{"compound": "the reaction CH2NH* → CHNH* + H* on Si-terminated C49-TiSi2(021) (axes a < c < b)", "method": "r²SCAN+rVV10//rev-vdW-DF2", "remark": "the same calculation in rev-vdW-DF2 missed its lab check", "energy of the transition state relative to the gas-phase reactant [eV]": -1.26}
{"compound": "decomposition of adsorbed Ru(acac)3 to adsorbed Ru(acac)2 and adsorbed acetylacetonate on the ruthenium (0001) surface precovered with 5.0 hydrogen atoms per square nanometer", "system": "1.59 nm² cell, acac: acetylacetonate", "method": "rev-vdW-DF2", "remark": "this method missed its lab check on clean surfaces' barriers; the search may have missed a lower arrangement of the layer; any barrier to entering the layer is left out; DFT didn't follow the whole path", "energy of the transition state relative to the gas-phase reactant [eV]": -2.72}
{"compound": "decomposition of CH3Cl* to CH3* and Cl* on the Sc/Si-terminated (010) surface of ScSi indexed with c < a < b", "method": "rev-vdW-DF2", "remark": "this method missed its lab check", "energy of the transition state relative to the gas-phase reactant [eV]": -0.51}
{"compound": "elementary step SiBrI3* → SiBrI2* + I* on Si-terminated MoSi2(10-11) (hexagonal phase)", "method": "RPBE//rev-vdW-DF2", "energy of the transition state relative to the gas-phase reactant [eV]": 0.92}
{"compound": "the reaction Ru(acac)2(CO)2* → Ru(CH3C(O)CC(CH3)O)(acac)(CO)2* + H* on Al-terminated RuAl(100) precovered with 1.9 acac per nm²", "system": "1.61 nm² cell, acac: acetylacetonate", "method": "RPBE//rev-vdW-DF2", "remark": "the barrier may be too high, as the path starts above the reactants' lowest state; any barrier to entering the layer is left out", "energy of the transition state relative to the gas-phase reactant [eV]": 1.77}
{"compound": "decomposition of surface-bound SiCl3N(CH3)2 to surface-bound N(CH3)2 and SiCl3 on silicon-terminated NiSi2(111)", "method": "RPBE//rev-vdW-DF2", "remark": "only an estimate, as no saddle converged; further bonds break past the saddle", "energy of the transition state relative to the gas-phase reactant [eV]": 1.58}
{"compound": "reaction Cu(hfac)2* → Cu(hfac)* + hfac* on Al-terminated θ-CuAl2(001) precovered with 3.8 CH3 per nm²", "system": "1.83 nm² cell, hfac: hexafluoroacetylacetonate", "method": "r²SCAN+rVV10//rev-vdW-DF2", "remark": "the same calculation in rev-vdW-DF2 missed its lab check on clean surfaces' barriers; the saddle has no imaginary mode on a rigid slab; the surface itself rearranges; the search may have missed a lower arrangement of the layer", "energy of the transition state relative to the gas-phase reactant [eV]": -6.11}
{"compound": "the reaction HCOOH* → COOH* + H* on Mo(110) precovered with 1.7 PhEt per nm²", "system": "1.75 nm² cell, PhEt: ethylbenzene", "method": "r²SCAN+rVV10//rev-vdW-DF2", "remark": "the same calculation in rev-vdW-DF2 missed its lab check on clean surfaces' barriers; the barrier may be too high, as the path starts above the reactants' lowest state; the search may have missed a lower arrangement of the layer; any barrier to entering the layer is left out", "energy of the transition state relative to the gas-phase reactant [eV]": -1.53}
{"compound": "AlH2I* → AlHI* + H* on Al/Rh-terminated RhAl(110)", "method": "RPBE//rev-vdW-DF2", "energy of the transition state relative to the gas-phase reactant [eV]": -2.60}
{"compound": "H abstraction from adsorbed cyclo[CH(CH2CH3)CH2CH2CH2CH2] giving adsorbed cyclo[C(CH2CH3)CH2CH2CH2CH2] and adsorbed H on Ru/Si-terminated CsCl-type RuSi(110)", "method": "RPBE//rev-vdW-DF2", "energy of the transition state relative to the gas-phase reactant [eV]": 2.23}
{"compound": "reaction Rh(cod)(Cp)* → Rh(cyclo[CH2CH2CHCHCH2CHCHCH])(Cp)* + H* on Rh(111) precovered with 10.2 H per nm²", "system": "1.57 nm² cell, cod: 1,5-cyclooctadiene", "method": "RPBE//rev-vdW-DF2", "remark": "any barrier to entering the layer is left out", "energy of the transition state relative to the gas-phase reactant [eV]": 1.11}
{"compound": "surface reaction SiH(CH3)3_ads → SiH(CH3)2_ads + CH3_ads over Ni(111)", "method": "RPBE//rev-vdW-DF2", "remark": "it probably has a faster way to split", "energy of the transition state relative to the gas-phase reactant [eV]": 2.11}